Computed values

Crystal  System  Functional  Remark  Core-level Mo 3d5/2 binding energy (from the Fermi level, calibrated to one measured line) [eV]  Core-level Mo 3d5/2 binding-energy shift (relative to the substrate's own line) [eV]  Initial-state part of the Mo 3d5/2 shift (relative to the substrate's own line) [eV]  Final-state (screening) part of the Mo 3d5/2 shift (relative to the substrate's own line) [eV]
bare Mo(110)  surface Mo atom (bonded to 10 Mo, and to O and N of the adsorbate; 0.1 Å above the adsorbate-free surface's top heavy atom) beside intact adsorbed Co(CO)3(NO), coverage 0.89 per nm²  r2SCAN ΔSCF on r2SCAN+rVV10 geometries  its lab check passed, but had no case like this  227.95  0.05  0.16  -0.11